Calculated properties

At the RPBE ΔSCF on r²SCAN+rVV10 geometries level, a surface Ir atom (bonded to 9 Ir, and to C of the adsorbate; 1.0 Å below the adsorbate-free surface's top heavy atom) beside intact adsorbed Mo(CO)6 on Ir(111)-(2×2) with 0.25 ML of O in fcc sites (coverage 0.98 per nm²) (remark: its lab check passed, but had no case like this; partly dissociated, with a bond stretched by over 18%; at best metastable, as a reacted form is lower; a bond of the surface opens) shows a core-level Ir 4f7/2 binding energy (from the Fermi level, calibrated to one measured line) of 61.14 eV and a core-level Ir 4f7/2 binding-energy shift (relative to the substrate's own line) of 0.33 eV.